First-principles data

Formula; Space group; Case; Theory; Remark; Enthalpy relative to the Immm phase [meV/atom]
caesium peroxide (CsO); F-43m; at 1 GPa; PBE+D3(BJ); doubtful: it includes the strain energy of another functional's geometry; 718.4